DFT results

Formula & Space group & System & Functional & Remark & Result \\
\hline
Ga3B2P5 & R3m & - & DD-PBE0 & - & calculated largest energy gap near the Fermi level 1.225 eV; calculated HOMO-LUMO energy gap ΔE$_{HL}$ 1.225 eV \\
NaBH3 & P-1 & - & GGA-PBEsol & - & calculated largest energy gap near the Fermi level 4.634 eV; calculated HOMO-LUMO energy gap ΔE$_{HL}$ 4.634 eV \\
InNbO$_{4}$ (indium orthoniobate) & P2/c & Cd-for-In substitution (CdIn), 1 out of 4 & vdW-DF2 & - & calculated largest energy gap near the Fermi level 3.148 eV; calculated HOMO-LUMO energy gap ΔE$_{HL}$ 0.000 eV \\
CaP$_{2}$O$_{4}$H$_{4}$ & C2/c & F-for-O substitution (FO) (2-fold site), 1 out of 16 & DD-RSH-CAM & doubtful & calculated largest energy gap near the Fermi level 5.266 eV \\